Calculations on orthorhombic GeSe with HSE06 yield a calculated bandgap of 0.92 eV. Measurements on GeSe (Pnma) find a band gap of 1.16 eV (orthorhombic).

Calculations on Ge2NbMo2Te5 (space group I-42m) with r2SCAN+rVV10 yield a calculated bandgap of 0.74 eV.

With HSE06, we obtain for LuSiO2N (space group C2/c) a calculated bandgap of 5.58 eV.

With HSE06, we obtain for ordered Mg0.8Cd0.2S (space group I-4m2) a calculated bandgap of 3.74 eV.

Calculations on Ba3Hf2O7 (space group I4/mmm) with HSE06 yield a calculated bandgap of 5.19 eV.

Calculations on FeNiAl2 (space group Fm-3m) with r2SCAN yield a calculated bandgap of 0.00 eV.

With HSE06, we obtain for KLiO (space group Cmce) a calculated bandgap of 4.00 eV.

With HSEsol, we obtain for Mg11Hg4SnTe16 (space group I-42m) a calculated bandgap of 0.84 eV.